First-principles data

Formula; System; Functional; Remark; Closest bonding distance of adsorbate Al to surface Cl [Å]; Largest change in Al-Cl bond length on adsorption [Å]
AlMe2Cl adsorbed on α-cristobalite SiO2(101) with 4.9 Cl per nm²; coverage 0.61 per nm², intact; r2SCAN+rVV10; at best metastable, as a reacted form is lower in r2SCAN+rVV10; 2.63; 0.028